[r2SCAN] Ti4AsN2 (space group Cmcm): resistivity times mean free path along worst axis = 37.4 ×10⁻¹⁶ Ω m²
[r2SCAN] Lu-Pd-Ga compound LuPdGa (space group Pnma, orthorhombic): resistivity times mean free path along worst axis = 23.1 ×10⁻¹⁶ Ω m²
[r2SCAN] hafnium indium boride (Hf5In3B) (space group P63/mcm, hexagonal): resistivity times mean free path along worst axis = 70.3 ×10⁻¹⁶ Ω m²
[r2SCAN] francium iridium oxide (Fr5IrO6) (space group C2/m, monoclinic): resistivity times mean free path along worst axis = 362 ×10⁻¹⁶ Ω m², spin polarisation of current = 100 %